Computed values

* CaNiGe2O6 (space group C2/c), ion: Cu, by: interstitial, directions: 1: a learned potential (on structures that it relaxed and DFT didn't) MLFF-predicted migration energy Em of Cu_i along the easiest route 0.59 eV
* cubic CdO (cadmium monoxide) (space group #225), ion: Cu, by: interstitial, directions: 1: a learned potential (on structures that it relaxed and DFT didn't) MLFF-predicted migration energy Em of Cu_i along the easiest route 0.15 eV
* triclinic CrVMoO7 (space group #2), ion: Cu, by: interstitial, directions: 1: a learned potential (on structures that it relaxed and DFT didn't) MLFF-predicted migration energy Em of Cu_i along the easiest route 1.26 eV